When a surface Si atom (bonded to Si and 2 Ge, and to Si of the adsorbate; level with the adsorbate-free surface's top heavy atom) beside the adsorbed product of the step Si-H* + SiH(NMe2)3 → Si-SiH(NMe2)2* + HNMe2 on Si<sub>0.5</sub>Ge<sub>0.5</sub>(100)(2×1) surface with one hydrogen atom bonded to each end of every dimer (adsorption density 0.82 nm⁻²) is calculated with r2SCAN+rVV10 (remark: one random arrangement of the alloy; the product may have lower forms), the length of the Si–Si bond is 2.37 angstrom, the shortest Si–Ge bond length is 2.40 angstrom, the length of the longest silicon–germanium bond is 2.46 angstrom and the d(Si–Si) to the adsorbate is 2.35 angstrom.